We ran r2SCAN on Sb substituting for Te in LaYO2Te in I4mm (1 in 5) and found that its total spin moment ms of the cell is 1 Bohr magnetons and its highest spin moment of any atom is 0.386 Bohr magnetons.

When the neutral Iᵢ defect in trigonal SrFeO₆I in P312, #149 (cell size N_atoms = 27) is calculated with r2SCAN (remark: not the ground state), the total spin moment ms of the cell is 14 Bohr magnetons and the highest spin moment of any atom is 3.962 Bohr magnetons.

When the Sn_Bi defect in orthorhombic bismuth chromite in Pnma, #62 (on 1 of 8 sublattice sites) is calculated with r2SCAN+rVV10 (remark: not the ground state), the total spin moment ms of the cell is 23 Bohr magnetons and the highest spin moment of any atom is 2.548 Bohr magnetons.

When the neutral V_Hg defect (site 5 of 5) in trigonal Hg₅ZnTe₆ in P3m1, #156 (cell size N_atoms = 48) is calculated with PBEsol (remark: doubtful), the total spin moment ms of the cell is 0.473 Bohr magnetons and the highest spin moment of any atom is 0.034 Bohr magnetons.

We ran r2SCAN on Mg substituting for In (site 8 of 8) in In8PAs3Sb4 in Pmm2 (1 in 16) (remark: doubtful) and found that its total spin moment ms of the cell is 0.111 Bohr magnetons and its highest spin moment of any atom is 0.025 Bohr magnetons.

When the Ni_Co defect in monoclinic Pb₂CoTeO₆ in C2/m, #12 (on 1 of 4 sublattice sites) is calculated with PBEsol, the total spin moment ms of the cell is 11 Bohr magnetons and the highest spin moment of any atom is 2.518 Bohr magnetons.

We ran PBEsol+SOC on a neutral Cd vacancy (site 3 of 5) in MgCd5S6 in P3m1 (48-atom cell) (remark: doubtful: the moment doesn't fit the electron count, so bands are partly filled on this k-mesh) and found that its total spin moment ms of the cell is 1.544 Bohr magnetons, its highest spin moment of any atom is 0.231 Bohr magnetons and its maximum absolute local orbital moment is 0.002 Bohr magnetons.

We ran PBEsol on the Ge_As defect (site 1 of 2) in triclinic Rb₂As₂SSe₃ in P1, #1 (on 1 of 8 sublattice sites) and found that its total spin moment ms of the cell is 1 Bohr magnetons and its highest spin moment of any atom is 0.173 Bohr magnetons.